Calculated properties

Within HISS, the Sb_Si–Pt_Si pair in diamond cubic elemental silicon [Fd-3m, #227] (spin state with total moment 0 μB for defect charge +1 and 1 μB for defect charge 0) (remark: such values missed their lab check) is found to have a reorganisation energy λ for q = +1, starting at the q = 0 equilibrium geometry of 0.16 eV, a Huang–Rhys S of the final charge state +1 after a vertical transition at the geometry of charge state 0 of 8.9, an accepting-mode phonon energy ħΩ for charge state +1, along the +1/0 configuration coordinate of 18 meV, a reorganisation energy λ for q = 0, starting at the q = +1 equilibrium geometry of 0.15 eV, a Huang–Rhys S of the final charge state 0 after a vertical transition at the geometry of charge state +1 of 8.7 and an accepting-mode phonon energy ħΩ for charge state 0, along the +1/0 configuration coordinate of 18 meV.
Within PBEsol on HSE06 geometries, La on Zr's site next to a vacancy of O in monoclinic ZrO2 [P21/c] (charge +2, spin 1/2, on the O site with 3 Zr at a mean 2.09 Å, about C1 symmetry, nucleus: Zr with 7 O at 2.04 to 2.25 Å, 2.21 Å from the atom with the most spin) (remark: the isotropic part is numerically unsure by about 3 MHz; the isotropic part lacks core polarization) is found to have an isotropic ⁹¹Zr HFCC of 6.36 MHz.